Calculated properties

| crystal | case | method | remark | result |
|---|---|---|---|---|
| amorphous 4:1:1 indium-gallium-zinc oxide | O atom (bonded to 3 In and 1 Zn at 1.98 to 2.37 Å), defect-free, quenched sample 5 | r²SCAN with semicore states | such values missed their lab check; a learned potential made the glass | quadrupole coupling C_Q of ¹⁷O 1.41 MHz |
| H-terminated Si(111) (apart from the reaction site) | band of the Si-Si stretch of SiH3 bonded to Si (mixed with the motion of the slab's own bonds; 2 modes per cell) at the reacting site after the step Si2H6(g) → SiH3* + SiH3* (at two neighbouring top atoms (bare Si and bare Si)), 1.2 nm² cell | r²SCAN+rVV10 | the product may have lower forms | mean length of the stretching bonds 2.346 Å; Cartesian force constant between the bond's two atoms (along the bond) 8.7 eV/Å² |
| bilayer of SnSSe (S-Sn-Se from the bottom) in AbC AbC stacking | sites lettered from the bottom, anions in capitals | rev-vdW-DF2 | not checked against measurements | valence band maximum relative to the vacuum above -6.009 eV; conduction band minimum relative to the vacuum above -5.319 eV |
| amorphous ZrB2 with one Zr atom replaced by P | mean over sites | PBEsol on r²SCAN geometries | not checked against measurements; a learned potential made the glass; some hops end in hardly any well; sites were chosen for an easy hop of the host's atom | barrier to hop into a neighbouring Zr vacancy 0.49 eV |